clean Mo(110), ordered monolayer of the sulfonic acid C10H5F17O3S (R-SO3H → RSO3* + ½ H2, R = 1H,1H,2H,2H-perfluorodecyl), Γ = 2.38 molecules nm⁻², 1/cell | optB88-vdW on rev-vdW-DF2 geometries (remark: not checked against measurements) | reaction energy per molecule (from the uncoated surface and the gas, negative if favourable) -3.60 eV